NaBiHf2O6 [P4/mmm] by PBE+U -> computed band gap 2.06 eV
HfZr2TaSi4 [Pmmm], at p = 4.5 GPa by r2SCAN -> computed band gap 0.00 eV
Li2As3 [C2/m] by PBE+D3(BJ) -> computed band gap 0.50 eV
w-BN [P63mc] by GW (G0W0@PBEsol) -> computed band gap 6.74 eV; vs expt.: BN (phase not stated): band gap 6.0 eV
TiHfO4 [Cmmm] by HSE06 -> computed band gap 3.71 eV; vs expt.: TiHfO4 (orthorhombic, Pbcn): optical gap 3.42 eV (film, annealed, indirect allowed transition, XPS Hf:Ti 0.38:0.62, optical absorption)
Sr2ZrPbO6 [Fm-3m], in the Ba2ZrPbO6 lattice by PBEsol -> computed band gap 2.39 eV
NiAg2Al3 [P4/mmm], (001) in-plane biaxial strain of +0.75% by WC -> computed band gap 0.00 eV
ringwoodite (dimagnesium silicate) by GLLB-SC -> computed band gap 8.70 eV; vs expt.: Mg2SiO4 (forsterite, Pnma): band gap 8.4 eV (single crystal)
BaCaW2O8 [I-4], (001) plane strained biaxially by -1.5%, remaining dimensions unchanged by HSE06@PBE -> computed band gap 6.10 eV
SnGeSi4 [Imm2], -0.75% biaxial strain in the (001) plane by HSE06@PBE (remark: doubtful: the step to a band edge, which was taken from another method's bands, may not hold here) -> computed band gap 0.90 eV
Sr2PbNbO6 [Fm-3m] by MS2 -> computed band gap 0.00 eV
klockmannite cupric selenide [P63/mmc] by SCAN -> computed band gap 0.00 eV
Ge2Si [P3m1], uniaxially strained by +1.5% along [11-20] by LAK -> computed band gap 0.76 eV
marcasite-type ruthenium diarsenide [Pnnm] by PBEsol0 -> computed band gap 1.72 eV; vs expt.: optical gap 0.8 eV (powder, 295 K, approximate, diffuse reflectance)
AgKTa2S6 [Cmmm] by PBEsol -> computed band gap 0.00 eV
LuCu5 [F-43m] by PBE -> computed band gap 0.00 eV